| crystal | symmetry | system | functional | remark | result |
|---|---|---|---|---|---|
| bimolecular gas-phase abstraction step SiCl3 + MoBr4 → SiBrCl3 + MoBr3 | - | - | PW6B95-D3(BJ)//ωB97X-D3(BJ) | the same calculation in ωB97M-V missed its lab check on activation energies | ΔH_act at 298 K (quartet PES, separated reactants as zero) -28.4 kJ mol⁻¹ |
| (2×1)-reconstructed Si0.5Ge0.5(100) surface with each dimer atom terminated by one hydrogen atom | - | etch step (*Si)Si(OH)3 + H2O(g) → *SiH + Si(OH)4(g) (H2O breaking the last Si-Si back bond; once the site has reacted with 2 H2O), initial-state bond distances at the Si site: 1.63, 1.64 and 1.64 Å to O, 2.35 Å to another Si, with the 2.35 Å bond breaking, surface cell of 1.22 nm² | r²SCAN+rVV10 | one random arrangement of the alloy; so low a frequency is only rough | lower limit on the imaginary-mode frequency ν_i at the saddle point 44 cm⁻¹ |
| (001)-oriented SnF4 surface | - | ligand transfer F* + Hacac → acac* + HF, which hands acac to a top Sn atom (originally bonded to 6 F), A = 1.65 nm² per surface cell | HSE06-D3(BJ)//r²SCAN+rVV10 | not checked against measurements | ΔE_ads before reaction (negative if bound) -1.26 eV; overall reaction energy, separated reactants to separated products -0.53 eV |
| gaseous Al(tBu)Cl2 | - | name: (tert-butyl)dichloroaluminium | G0W0@ωB97X-D3(BJ)//ωB97X-D3(BJ) | - | IE of occupied level 1, numbered from the top with degenerate levels merged 9.9 eV |
| amorphous 3:1:1 indium-gallium-zinc oxide | - | O atom (bonded to 2 In and 2 Zn; 2.90 Å from the defect) at an O vacancy (charge 0; the missing O was bonded to 2 In and 2 Zn; nearest metals Zn at 1.5 Å, In at 1.9 Å, In at 2.3 Å, Zn at 2.3 Å and Zn at 3.5 Å) | r2SCAN | not checked against measurements; a learned potential made the glass; it may ionize in a larger cell; with the core hole its sign may differ | ΔE_B(O 1s, initial state) with respect to the pristine-film O average 0.37 eV; O 1s binding energy shift in the initial-state approximation, relative to the same atom without the defect 0.13 eV |
| monoclinic HfO2 | P21/c | C on O's site next to Nb on Hf's site, charge +3, on the O site with 3 Hf at 2.04 to 2.14 Å | r2SCAN | such values missed their lab check, which had only other elements | initial-state chemical shift of the hafnium 4f binding energy for one atom 3.1 Å from the centre of the defect, referenced to the perfect lattice 0.93 eV; initial-state chemical shift of the hafnium 4f binding energy for one atom 3.2 Å from the centre of the defect, referenced to the perfect lattice 0.76 eV; initial-state chemical shift of the hafnium 4f binding energy for one atom 3.3 Å from the centre of the defect, referenced to the perfect lattice 0.43 eV; initial-state chemical shift of the hafnium 4f binding energy for one atom 4.2 Å from the centre of the defect, referenced to the perfect lattice 0.58 eV |
| initially bare Rh(111), after adsorbing 16.1 Cl per nm² | - | removal of one surface atom as RhCl2(g), 0.75 nm² cell | RPBE//r²SCAN+rVV10 | not checked against measurements; a rebuilt layer, which a real surface needn't reach; an upper bound; r2SCAN+rVV10's magnetism here may be an artefact | removal energy at the easiest site found, with any ligands taken from the surface 1.58 eV |
| (10-14)-oriented MgCl2 surface | - | ligand transfer Cl* + SiI(CH3)3 → I* + SiCl(CH3)3, which hands I to a top Mg atom (originally bonded to 5 Cl), A = 1.56 nm² per surface cell | r²SCAN+rVV10 | - | Bader charge of the reacting Mg at the TS 1.73 e; Bader charge of the reacting Cl at the TS -0.81 e; Bader charge of the reacting Si at the TS 2.73 e; Bader charge of the reacting I at the TS -0.69 e |